## Na₂SrO₂ in P3̄m1, no. 164
DFT (r2SCAN) results
formation energy per atom: -1.99 eV/atom

## Hf₂CN₄ in P3̄m1, no. 164
vdW-DF-C09 results
cell volume per atom: 12.2 Å^3/atom

## Cd₃Zn₃Te₂S₂Se₂ in Cm, no. 8
hybrid DFT (HSE06) results
excess enthalpy over a mechanical mixture of Cm Cd₃Zn₃S₄Se₂ and Cm Cd₃Zn₃Te₄Se₂: 21.00 meV atom⁻¹

## Ta5S8 in C2/m, sheet, 1 layer
r2SCAN-L results
mean density of states in a window of roughly ±0.2 eV centred on E_F: 0.286 states/eV per atom

## RbHgSbSe₃ in P2₁/c, no. 14, (001)-oriented surface, 12.6-Å-thick slab
hybrid DFT (HSE06) results
electron affinity χ: 2.67 eV

## La₂Se₃ in P2₁/m, no. 11, (001)-oriented surface, 8.4-Å-thick slab
DFT (r2SCAN) results
IP: 4.13 eV

## Sr₃RhN₃ in P6₃/m, no. 176, Co replacing Rh (Co_{Rh}), 1-in-4 replacement
DFT (PBEsol) results
mean density of states in a window of roughly ±0.4 eV centred on E_F: 0.623 states/eV per atom
spin polarization near E_F: -8.20 %
net spin magnetization integrated over the cell: 2.33 μB
maximum local spin moment: 0.899 μB

## Ta₂Rh in I4/mcm, no. 140, (100)-oriented surface, 12.5-Å-thick slab
optB88-vdW results
calculated E_gap: 0.00 eV